First-principles data

crystal, symmetry, method, remark, heat of formation [eV/atom]
As4GeS8, F-43m, DFT (LDA), -, -0.25
ordered AgAl0.5Ga0.5Se2, I-4, PET-OMAD-S (machine-learned potential), -, -0.49
MgPt4Zn3, I4/mmm, DFT (LDA), doubtful: it includes the strain energy of another functional's geometry, -0.64
Ta2Ir5Fe, Amm2, DFT (PBEsol), -, -0.57
tetragonal CHN, -, N12, doubtful: it includes the strain energy of another functional's geometry, 0.28
NiIrGe2, P2_1/m, TM, doubtful: it includes the strain energy of another functional's geometry, -0.27
Ba2PdIn7, P-4m2, DFT (r2SCAN), -, -0.53
MgGeIn2Ga2O8, Cm, RPA@r²SCAN, -, -1.89
Pb4SO3, P-43m, MS-B86bl, -, -0.59
AgZnSbO4, I-4, DFT (PBEsol), -, -0.95
Mg2SnSe4, Fd-3m, DFT (r2SCAN), -, -0.97
Ni5InAs, P4/mmm, DFT (PBEsol), -, -0.18